DFT results

We ran B3LYP on Hf3S4Se2 (P-3m1) (P-3m1 order with 17% unlike pairs) and found that its computed E$_g$^dir is 2.092 eV.

We ran PBE on Zn$_3$Si$_2$GeN$_6$ (P31m, No. 157) (+1.6% uniaxial strain along [11-20], other dimensions held) and found that its ΔE vs. the undeformed cell is 2.223 meV/atom and its applied uniaxial stress (σ > 0 for tension) is 4.202 GPa.

We ran PBE on Ag2TaNbO6 (R3) (-1% biaxial strain in the (11-20) plane) and found that its V/N is 12 Å³/atom.

We ran PBE+D3(BJ) on BiSbTe$_2$ (P3m1, No. 156) and found that its V/N is 32 Å³/atom.